First-principles data

PBEsol gives Sr2GaO3Br (P4/nmm) (at 9 GPa) an electron effective mass m* of 0.51 m_e.
HSE06 predicts that Na₂SrCdSb₂ (P4̄m2, tetragonal) has an electron effective mass m* of 0.09 m_e.
PBEsol predicts that Ti₃SnO₈ (P2, monoclinic) has an electron effective mass m* of 1.50 m_e.
rVV10 gives C₄H₉NO₂Se (P1̄, triclinic) (remark: doubtful: the cell isn't fully relaxed) an electron effective mass m* of 2.17 m_e.